First-principles data

Mo2 S1 Se2 Te1 (space group No. 8), ultrathin sheet, 3 monolayers by HSE06+D3 → theoretical bandgap 1.33 eV
Cu2 Ge1 In2 Se8 Si1 (space group No. 5) by evGW@r²SCAN → theoretical bandgap 1.92 eV
Co3 Si1 (space group No. 139), (100) surface, film 5.3 angstroms in thickness by BLYP → theoretical bandgap 0.00 eV; vs measured: bulk Co3 Si1 (phase not stated): band gap = 0 eV (metallic, no gap)
In2 Se1 (space group No. 63) by SOGGA → theoretical bandgap 0.00 eV
Ag1 Ba1 Bi1 Se3 (space group No. 11) by GGA-PBEsol → theoretical bandgap 0.84 eV
AgAuPdSn (space group F-43m), (110) surface, 13.8 Å film by HISS → theoretical bandgap 0.00 eV
fergusonite GdTaO4 (space group No. 15), (010) surface, film 11.0 angstroms in thickness by HSE → theoretical bandgap 5.35 eV
Ca4 N1 Sb2 (space group No. 139), (100) surface, film 9.5 angstroms in thickness by HSE → theoretical bandgap 0.00 eV
CoC4N2H8O4 (space group C2/m), sheet, 1 layer by HISS → theoretical bandgap 5.06 eV
Rh3 Ta2 (space group No. 43) by r²SCAN+SOC → theoretical bandgap 0.00 eV
orthorhombic SrZrO3 (space group No. 62) by HSE → theoretical bandgap 5.31 eV
tetragonal CsTcO4, (001) surface, film 13.9 angstroms in thickness by rSCAN → theoretical bandgap 3.98 eV
Fr1 Lu1 S2 (space group No. 166) by r²SCAN → theoretical bandgap 2.42 eV
As2 Cd1 (space group No. 14), (100) surface, film 9.6 angstroms in thickness by HSE12s → theoretical bandgap 1.14 eV; vs measured: bulk As2 Cd1 (I4122): band gap = 1.0 eV (298 K)
Nb1 Ni1 Ta1 (space group No. 70), (100) surface, film 5.0 angstroms in thickness by HSE → theoretical bandgap 0.00 eV
Al2 S6 Y3 (space group No. 12) by LAK → theoretical bandgap 0.00 eV